Q: What does DFT (PBE) give for Ga3PAsSb (Imm2, #44)?
A: The a-axis length is 4.120 Å, the unit-cell parameter b is 4.121 Å, the c is 17.44 Å, the mass per unit volume is 4.899 g/cm^3, the average nearest-neighbor distance is 2.493 Å and the shortest interatomic contact is 2.443 Å.

Task: estimate the DFT (PBE) result for cadmium tin oxide (CdSn2O3) (Cm, #8).
Answer: a-axis length 10.09 Å, unit-cell parameter b 5.556 Å, c 8.755 Å, mass per unit volume 5.891 g/cm^3, average nearest-neighbor distance 2.200 Å and conventional unit cell angle β 113.9 deg

Task: estimate the DFT (PBE) result for a Li-for-Ga substitution in Ga-Al compound Ga2Al3 (C2/m, #12) (1 in 12).
Answer: a-axis length 9.407 Å, unit-cell parameter b 2.908 Å, c 7.164 Å, ⟨d⟩ from the doped site to its 12 NNs 2.869 Å and atomic volume change ΔΩ/Ω0 -0.921 %

Task: estimate the DFT (r2SCAN) result for Ge substituting for Si (site 1 of 8) in Ti2NbVSi8 (Pmm2) (6.25% Ge).
Answer: a-axis length 3.506 Å, unit-cell parameter b 3.571 Å, c 13.56 Å, ⟨d⟩ from the doped site to its 8 NNs 2.613 Å and atomic volume change ΔΩ/Ω0 0.815 %

Task: estimate the DFT (PBE) result for Nb2TaAsP2 (Cm, #8).
Answer: a-axis length 12.04 Å, unit-cell parameter b 3.385 Å and c 10.13 Å

Q: What does DFT (r2SCAN) give for a Si-for-Ge substitution in TiMg2GeO6 (R3, #146) (1 in 4)?
A: The a-axis length is 4.985 Å, the c is 13.73 Å, the ⟨d⟩ from the doped site to its 6 NNs is 1.819 Å and the atomic volume change ΔΩ/Ω0 is -1.226 %.

Q: What does DFT (r2SCAN) give for a Zn-for-Mn substitution in Mg-Mn compound MgMn (Pm-3m, #221) (1 in 16)?
A: The a-axis length is 3.285 Å, the ⟨d⟩ from the doped site to its 8 NNs is 2.798 Å and the atomic volume change ΔΩ/Ω0 is 0.240 %.

Q: What does DFT (PBEsol) give for Ti2SrB2O7 (R32, #155)?
A: The a-axis length is 5.101 Å, the c is 24.95 Å, the mass per unit volume is 2.808 g/cm^3, the average nearest-neighbor distance is 1.585 Å and the average distance between Ti and its 4 nearest neighbours is 1.912 Å.

Q: What does DFT (PBEsol) give for Sn2Ge3Si3 (P3m1, #156)?
A: The a-axis length is 4.097 Å and the c is 13.46 Å.

Task: estimate the DFT (r2SCAN) result for calcium nitride (Ca2N) (R-3m, #166).
Answer: a-axis length 3.602 Å, c 19.30 Å, mass per unit volume 2.163 g/cm^3, average nearest-neighbor distance 2.426 Å and shortest interatomic contact 2.426 Å
In the lab, it shows a = 3.638 Å (anti-CdCl2 type).

Task: estimate the DFT (PBEsol) result for GaInBP3 (P3m1, #156).
Answer: a-axis length 3.726 Å, c 9.369 Å, mass per unit volume 4.250 g/cm^3, average nearest-neighbor distance 2.196 Å and shortest interatomic contact 1.939 Å

Q: What does DFT (PBEsol) give for a Nb-for-W substitution in tungsten molybdenum oxide (WMoO6) (P4cc, #103) (1 in 4)?
A: The a-axis length is 5.323 Å, the c is 7.953 Å, the ⟨d⟩ from the doped site to its 5 NNs is 1.926 Å and the atomic volume change ΔΩ/Ω0 is 4.558 %.